Calculations on CaB$_2$C$_4$ (Amm2) with PBEsol, quasi-harmonic to first order yield an average linear thermal expansion coefficient at 300 K (PBEsol) of 4.4 10⁻⁶/K, a mean linear CTE (300–1000 K, PBEsol) of 6.0 10⁻⁶/K, a mode-averaged Grüneisen parameter at 300 K calculated with the PBEsol functional of 0.84 and a PBEsol thermal pressure coefficient at 300 K of 1.46 MPa/K.

With PBEsol, quasi-harmonic to first order, we obtain for Pb$_3$La$_4$ (I$\bar{4}$3d) an average linear thermal expansion coefficient at 300 K (PBEsol) of 10.7 10⁻⁶/K, a mean linear CTE (300–1000 K, PBEsol) of 10.6 10⁻⁶/K, a mode-averaged Grüneisen parameter at 300 K calculated with the PBEsol functional of 1.24 and a PBEsol thermal pressure coefficient at 300 K of 1.55 MPa/K.

With PBEsol, quasi-harmonic to first order, we obtain for ZrScN$_2$ (R$\bar{3}$m) an average linear thermal expansion coefficient at 300 K (PBEsol) of 6.7 10⁻⁶/K, a mean linear CTE (300–1000 K, PBEsol) of 8.1 10⁻⁶/K, a mode-averaged Grüneisen parameter at 300 K calculated with the PBEsol functional of 1.68 and a PBEsol thermal pressure coefficient at 300 K of 4.70 MPa/K.

Calculations on InNi$_2$Lu (Fm$\bar{3}$m) with PBEsol, quasi-harmonic to first order yield an average linear thermal expansion coefficient at 300 K (PBEsol) of 14.2 10⁻⁶/K, a mean linear CTE (300–1000 K, PBEsol) of 14.7 10⁻⁶/K, a mode-averaged Grüneisen parameter at 300 K calculated with the PBEsol functional of 2.05 and a PBEsol thermal pressure coefficient at 300 K of 5.27 MPa/K.

With PBEsol, quasi-harmonic to first order, we obtain for SnHf$_2$C MAX phase an average linear thermal expansion coefficient at 300 K (PBEsol) of 7.2 10⁻⁶/K, a mean linear CTE (300–1000 K, PBEsol) of 8.0 10⁻⁶/K, a mode-averaged Grüneisen parameter at 300 K calculated with the PBEsol functional of 1.50 and a PBEsol thermal pressure coefficient at 300 K of 3.18 MPa/K. Experimentally, it has a linear thermal expansion coefficient of 8.1 10⁻⁶/K (211 MAX phase, polycrystal, dilatometry).

Calculations on CsCl-type PdYb with PBEsol, quasi-harmonic to first order yield an average linear thermal expansion coefficient at 300 K (PBEsol) of 15.4 10⁻⁶/K, a mean linear CTE (300–1000 K, PBEsol) of 15.8 10⁻⁶/K, a mode-averaged Grüneisen parameter at 300 K calculated with the PBEsol functional of 1.75 and a PBEsol thermal pressure coefficient at 300 K of 3.72 MPa/K.

Calculations on In$_4$ZnSb$_5$ (I$\bar{4}$) with PBEsol, quasi-harmonic to first order yield an average linear thermal expansion coefficient at 300 K (PBEsol) of 5.8 10⁻⁶/K, a mean linear CTE (300–1000 K, PBEsol) of 6.3 10⁻⁶/K and a mode-averaged Grüneisen parameter at 300 K calculated with the PBEsol functional of 0.62.

With PBEsol, quasi-harmonic to first order, we obtain for LiTlI2 (I4/mcm) an average linear thermal expansion coefficient at 300 K (PBEsol) of 46.8 10⁻⁶/K and a mode-averaged Grüneisen parameter at 300 K calculated with the PBEsol functional of 2.22.

With PBEsol, quasi-harmonic to first order, we obtain for AlThGeSi (Cmcm) an average linear thermal expansion coefficient at 300 K (PBEsol) of 14.9 10⁻⁶/K, a mean linear CTE (300–1000 K, PBEsol) of 15.7 10⁻⁶/K and a mode-averaged Grüneisen parameter at 300 K calculated with the PBEsol functional of 2.16.

Calculations on Mn4BeB4 (Immm) with PBEsol, quasi-harmonic to first order yield an average linear thermal expansion coefficient at 300 K (PBEsol) of 5.9 10⁻⁶/K, a mean linear CTE (300–1000 K, PBEsol) of 7.5 10⁻⁶/K, a mode-averaged Grüneisen parameter at 300 K calculated with the PBEsol functional of 1.24 and a PBEsol thermal pressure coefficient at 300 K of 4.48 MPa/K.

With PBEsol, quasi-harmonic to first order, we obtain for Ni$_4$LaSrP$_4$ (Cmmm) an average linear thermal expansion coefficient at 300 K (PBEsol) of 16.4 10⁻⁶/K, a mean linear CTE (300–1000 K, PBEsol) of 17.4 10⁻⁶/K, a mode-averaged Grüneisen parameter at 300 K calculated with the PBEsol functional of 2.11 and a PBEsol thermal pressure coefficient at 300 K of 5.40 MPa/K.

Calculations on DyMg5CuAg3 (R3m) with PBEsol, quasi-harmonic to first order yield an average linear thermal expansion coefficient at 300 K (PBEsol) of 20.6 10⁻⁶/K, a mode-averaged Grüneisen parameter at 300 K calculated with the PBEsol functional of 1.81 and a PBEsol thermal pressure coefficient at 300 K of 3.78 MPa/K.